{"compound": "t-ZrO2 (001) slab in vacuum (P42/nmc, 6 cation layers)", "system": "planes indexed in a 3.6 Å × 3.6 Å × 5.2 Å cell, no surface passivation, after in-plane cell relaxation, using pre-relaxation areas", "method": "one-shot HSE06 on r2SCAN+rVV10 orbitals and geometries", "remark": "not checked against measurements; the film left that phase as it relaxed, and what it became depends on the search", "surface excess energy per unit area relative to the parent crystal, averaged over both sides [J/m²]": 0.841, "ΔE vs. bulk monoclinic (P21/c) [meV per cation]": 322.8}
{"compound": "polar o-phase (Pca21) Hf0.5Zr0.5O2 (001) film with 6 layers of metal ions and vacuum on both sides", "system": "1 OH⁻ attached to the positive polar surface and 1 H⁺ to the negative one per 53 Å², 1×2 in-plane supercell, polar c axis, Hf planes alternating with Zr planes", "method": "HSE06 on r2SCAN+rVV10 geometries", "remark": "not checked against measurements; includes the effect of the field from its faces' net charge", "surface excess energy per unit area relative to the parent crystal and gaseous H2O at 0 K, averaged over both sides [J/m²]": 1.391, "relative energy (references: bulk monoclinic P21/c and free H2O, 0 K) [meV per cation]": 449.8}
{"compound": "a free-standing (001) film of 2 cation layers cut from polar orthorhombic (Pca21) HfO2", "system": "polar axis c, bare, faces named by its polarization as cut", "method": "r2SCAN on r2SCAN+rVV10 geometries", "remark": "not checked against measurements; the film left that phase as it relaxed, and what it became depends on the search", "surface excess energy per unit area relative to the parent crystal, averaged over both sides [J/m²]": 1.443, "ΔE vs. bulk monoclinic (P21/c) [meV per cation]": 1241.3, "vacuum level step across the film (positive-polarization side minus negative-polarization side) [eV]": 0.00}